* rhombohedral Pt3Te5Se in R3, #146: HSE06+D3(BJ) formation energy -0.49 eV per atom
* HfSn3S3Se5 in P3m1: HSE06+D3(BJ) bulk modulus 42 GPa
* rhombohedral Zr2Ir3In2 in R-3m, #166: DFT-PBEsol lowest optical phonon at the zone centre (negative if imaginary) 71.88 cm⁻¹, resistivity from phonons at 300 K (in the basal plane) 19.16 μΩ cm, resistivity from phonons at 300 K (along c) 13.02 μΩ cm, electron-phonon coupling constant λ 0.207, electrons' mean free path at 300 K 13.67 nm
* monoclinic Ag2Ga2SeTe3 in C2, #5: MACE-MPA-0 (machine-learned potential) bulk modulus 39 GPa
* ZnIn2SiN4 in I-42m: M06 calculated smallest direct gap 2.864 eV
* rhombohedral Cs2Rb2BeAsP in R3m, #160, (0001)-plane biaxial strain: +2.25%, cell clamped out of plane: DFT-r2SCAN energy relative to the unstrained cell 4.297 meV/atom, mean in-plane stress, positive in tension 0.728 GPa
* LuAu2AgGa2 in P-3m1: AM05 formation energy -0.49 eV per atom
* rhombohedral Mg2STe in R3m, #160: MACE-MPA-0 (machine-learned potential) (remark: without LO-TO splitting) highest zone-center phonon frequency 350 cm⁻¹
* tetragonal InAlB2N4 in I-42m, #121: DD-RSH-CAM calculated smallest direct gap 4.622 eV
* rhombohedral KIrS2 in R-3m, #166: DFT-r2SCAN calculated band gap 1.51 eV
* tetragonal Cs2BiOF5 in I4mm, #107, in the Cs2SbOF5 lattice: DFT-r2SCAN mean distance to the nearest neighbour 2.284 Å, mean distance from the Bi site to its 6 nearest neighbours 2.042 Å
* tetragonal CaTiN2 in I-42d, #122: DFT-r2SCAN formation energy -1.57 eV per atom